We ran LAK on r²SCAN geometries on an O atom (bonded to 2 In and 1 Ga; 3.25 Å from the defect) at an O vacancy holding one H (charge -1; as H on metal; the missing O was bonded to 1 In and 2 Ga; nearest metals Ga at 1.6 Å, In at 1.6 Å, Ga at 2.2 Å, In at 3.1 Å and Ga at 3.6 Å) in melt-quenched amorphous InGaZnO4 (quench rate 3 K/ps) (remark: such values missed their lab check; a learned potential made the glass; metals trap two of the electrons, and in HSE06 such forms are almost never as stable as charge +1) and found that its ¹⁷O quadrupole coupling C_Q (eQV_zz/h) is 4.53 MHz.